r2SCAN+rVV10 predicts that Ag16Cd7RuSe24Si8Te8 (Cm, no. 8) has a formation energy of -0.30 eV per atom.